DFT results

We ran PBEsol on NiCoSi4 (space group C2/m) ((001) biaxial strain, ε = +0.75%) and found that its density of states N(E) averaged over approximately EF ± 0.4 eV is 0.186 states/eV per atom, its elastic strain energy is 1.205 meV atom⁻¹ and its avg. in-plane stress (+ = tension) is 1.999 GPa.

We ran PBEsol on AgHf2 (space group Fmmm) and found that its density of states N(E) averaged over approximately EF ± 0.4 eV is 0.495 states/eV per atom.

When Ti4NbZr3Si8 (space group Pmm2) (+2.4% biaxial (010) strain at constant perpendicular cell length) is calculated with PBE, the density of states N(E) averaged over approximately EF ± 0.4 eV is 0.614 states/eV per atom, the elastic strain energy is 13.06 meV atom⁻¹ and the avg. in-plane stress (+ = tension) is 5.357 GPa.

When AuCu5Sn6 (space group C2/m) (+1.5% uniaxial strain along [100], other dimensions held) is calculated with PBE, the density of states N(E) averaged over approximately EF ± 0.4 eV is 0.365 states/eV per atom, the elastic strain energy is 1.745 meV atom⁻¹ and the longitudinal stress in uniaxial tension (+) or compression (−) is 1.658 GPa.

We ran PBE on Nb7TaN8 (space group Fmm2) and found that its density of states N(E) averaged over approximately EF ± 0.4 eV is 0.119 states/eV per atom.

When Sn3Ti5 (space group P6_3/mcm) ((0001) biaxial strain, ε = -2.4%) is calculated with PBE, the density of states N(E) averaged over approximately EF ± 0.4 eV is 0.958 states/eV per atom, the elastic strain energy is 21.06 meV atom⁻¹ and the avg. in-plane stress (+ = tension) is -7.347 GPa.

When W2Hf2CaS6 (space group P4/mmm) is calculated with PW91, the density of states N(E) averaged over approximately EF ± 0.4 eV is 0.314 states/eV per atom.

We ran PBEsol on Pu2C3-type lanthanum sesquicarbide and found that its density of states N(E) averaged over approximately EF ± 0.4 eV is 0.528 states/eV per atom.

We ran PBEsol on HgSTe4 (space group Pmmn) (remark: doubtful) and found that its density of states N(E) averaged over approximately EF ± 0.4 eV is 0.637 states/eV per atom.

We ran PBE on Pb3C2Ge (space group P3m1) (under 6 GPa) and found that its density of states N(E) averaged over approximately EF ± 0.4 eV is 0.225 states/eV per atom.

We ran PBE on Al2Mo3Ti3C4 (space group P-3m1) (under 4 GPa) (remark: doubtful: the average over energy may be far from the value at the Fermi level itself, and can even change the other way) and found that its density of states N(E) averaged over approximately EF ± 0.4 eV is 0.443 states/eV per atom.

We ran LDA on Sr2CaPb3O9 (space group Cmmm) (remark: doubtful) and found that its density of states N(E) averaged over approximately EF ± 0.4 eV is 0.059 states/eV per atom.

We ran PBE on hexagonal close-packed nickel (antiferromagnetic order between adjacent (11-20) planes) (remark: doubtful) and found that its density of states N(E) averaged over approximately EF ± 0.4 eV is 2.243 states/eV per atom.

When CoRh (space group P4/mmm) is calculated with PBE (remark: doubtful: a missing or small moment may come from starting with too little spin, or none), the density of states N(E) averaged over approximately EF ± 0.4 eV is 1.742 states/eV per atom.

We ran LDA on Nb2S2TeSe (space group R3m) ((0001) biaxial strain, ε = -0.75%) and found that its density of states N(E) averaged over approximately EF ± 0.4 eV is 0.766 states/eV per atom.

We ran PBE on RbFe2S3 (space group Cmcm) (-0.8% uniaxial strain along [100]) and found that its density of states N(E) averaged over approximately EF ± 0.4 eV is 0.632 states/eV per atom, its spin polarization near the Fermi level is -8.51 %, its largest local spin magnetic moment μ_spin is 0.336 μB, its elastic strain energy is 0.124 meV atom⁻¹ and its longitudinal stress in uniaxial tension (+) or compression (−) is -0.152 GPa.

We ran AM05 on Al3Zr4C6 (space group P6_3/mmc) (+3% uniaxial deformation along [0001], cell otherwise fixed) and found that its density of states N(E) averaged over approximately EF ± 0.4 eV is 0.103 states/eV per atom.

We ran LDA on Bi5SbAs6 (space group Cm) (keeping the Sn5SbAs6 lattice) and found that its density of states N(E) averaged over approximately EF ± 0.4 eV is 0.267 states/eV per atom.

We ran PBE on In2Pt8Te (space group P4/mmm) and found that its density of states N(E) averaged over approximately EF ± 0.4 eV is 0.378 states/eV per atom.

When Hf4Zr4C3N5 (space group Cm) (+5.4% shear strain between [100] and [010]) is calculated with revPBE, the density of states N(E) averaged over approximately EF ± 0.4 eV is 0.258 states/eV per atom.

We ran PBEsol on Sn3PbGe4Si4 (space group Cm) (+1% uniaxial strain along [010], other dimensions held) and found that its density of states N(E) averaged over approximately EF ± 0.4 eV is 0.068 states/eV per atom, its elastic strain energy is 0.820 meV atom⁻¹ and its longitudinal stress in uniaxial tension (+) or compression (−) is 1.127 GPa.

We ran PBE+D4 on Al3Ga3N5P (space group Cm) and found that its density of states N(E) averaged over approximately EF ± 0.4 eV is 0.017 states/eV per atom.

We ran LDA on Co3PtPd2O6 (space group C2/m) and found that its density of states N(E) averaged over approximately EF ± 0.4 eV is 0.334 states/eV per atom.

We ran PBE on hafnium monosilicide (HfSi) (space group Cmmm) (initial space group Cmmm) and found that its density of states N(E) averaged over approximately EF ± 0.4 eV is 0.515 states/eV per atom.

We ran PBEsol on TaVO4 (space group I4_1md) and found that its density of states N(E) averaged over approximately EF ± 0.4 eV is 0.353 states/eV per atom, its spin polarization near the Fermi level is 92.46 % and its largest local spin magnetic moment μ_spin is 1.734 μB.

We ran LDA on FeTi4S8 (space group C2/m) (under 2.5 GPa) and found that its density of states N(E) averaged over approximately EF ± 0.4 eV is 0.508 states/eV per atom.

We ran PBE on SnCu2Te3 (space group Cc) and found that its density of states N(E) averaged over approximately EF ± 0.4 eV is 0.290 states/eV per atom.

We ran PW91 on Cu5Au3Sb8 (space group P-3m1) and found that its density of states N(E) averaged over approximately EF ± 0.4 eV is 0.426 states/eV per atom.

We ran LDA on Co12Nb3Ta (space group Pmm2) (under uniaxial strain of -2.4% in the [010] direction) and found that its density of states N(E) averaged over approximately EF ± 0.4 eV is 1.112 states/eV per atom.

We ran PBE on GaHgHf (space group P-6m2) (keeping the HfAuGa lattice) and found that its density of states N(E) averaged over approximately EF ± 0.4 eV is 0.370 states/eV per atom.

When ScRe6Ge6 (space group P6/mmm) (on the lattice of ScMn6Ge6) is calculated with PBEsol, the density of states N(E) averaged over approximately EF ± 0.4 eV is 0.650 states/eV per atom.

We ran optB88-vdW on ReTiS4 (space group P-3m1) (keeping the WReS4 lattice) (remark: doubtful) and found that its density of states N(E) averaged over approximately EF ± 0.4 eV is 0.562 states/eV per atom.